Within r2SCAN, a Zn atom (bonded to 4 O; 3.43 Å from the defect) at an O vacancy holding two H (charge +2; as one H on metal and a hydroxyl; the missing O was bonded to 1 Ga and 2 Zn; nearest metals Ga at 1.8 Å, Zn at 1.9 Å, Zn at 2.9 Å, Ga at 3.3 Å and Zn at 3.4 Å) in a-InGaZnO (In:Ga:Zn = 1:1:4) (remark: such values missed their lab check; a learned potential made the glass) is found to have a quadrupole coupling C_Q of ⁶⁷Zn of -16.8 MHz and a field-gradient asymmetry η of 0.86.